| formula | space group | system | method | result |
|---|---|---|---|---|
| CaAgAs | #189 | holes | HSE06 + spin-orbit coupling | thermoelectric power at 600 K and a carrier density of 1e+18 cm⁻³ 38 μV K⁻¹; thermoelectric power at 600 K and a carrier density of 1e+19 cm⁻³ 125 μV K⁻¹; thermoelectric power at 600 K and a carrier density of 1e+20 cm⁻³ 59 μV K⁻¹ |
| MgSb2Te4 | #166 | holes | HSE06 + spin-orbit coupling | thermoelectric power at 600 K and a carrier density of 1e+18 cm⁻³ 438 μV K⁻¹; thermoelectric power at 600 K and a carrier density of 1e+19 cm⁻³ 287 μV K⁻¹; thermoelectric power at 600 K and a carrier density of 1e+20 cm⁻³ 134 μV K⁻¹; thermoelectric power at 600 K and a carrier density of 1e+21 cm⁻³ 108 μV K⁻¹ |
| HgZnS2 | #8 | conduction electrons | HSE06 + spin-orbit coupling | thermoelectric power at 600 K and a carrier density of 1e+18 cm⁻³ -340 μV K⁻¹; thermoelectric power at 600 K and a carrier density of 1e+19 cm⁻³ -159 μV K⁻¹; thermoelectric power at 600 K and a carrier density of 1e+20 cm⁻³ -50 μV K⁻¹ |
| MoO3 | #161 | conduction electrons | HSE06 + spin-orbit coupling | thermoelectric power at 600 K and a carrier density of 1e+18 cm⁻³ -750 μV K⁻¹; thermoelectric power at 600 K and a carrier density of 1e+19 cm⁻³ -552 μV K⁻¹; thermoelectric power at 600 K and a carrier density of 1e+20 cm⁻³ -355 μV K⁻¹; thermoelectric power at 600 K and a carrier density of 1e+21 cm⁻³ -173 μV K⁻¹ |